r²SCAN run on molybdenum phosphide (MoP) (space group P-6m2), vacancy-mediated migration of silver, on Mo's site, paired with a vacancy of Mo, rich limits set by the pure elements or spontaneous vacancies, ignoring other compounds (remark: this method missed its lab check; a structure wasn't relaxed in its final electronic state; diffusion in real samples may be far faster) finished: activation energy of diffusion with equilibrium vacancies, Mo-rich = 5.93 eV, activation energy of diffusion with equilibrium vacancies, P-rich = 4.51 eV
optB86b-vdW on r2SCAN geometries run on titanium silicide (TiSi₂) (space group Cmcm), vacancy-mediated migration of osmium, on Ti's site, paired with a vacancy of Ti, axes a < c < b, rich limits set by the pure elements or spontaneous vacancies, ignoring other compounds (remark: the same calculation in r2SCAN missed its lab check; an upper bound; diffusion in real samples may be far faster) finished: activation energy of diffusion with equilibrium vacancies, Ti-rich = 6.77 eV, activation energy of diffusion with equilibrium vacancies, Si-rich = 5.08 eV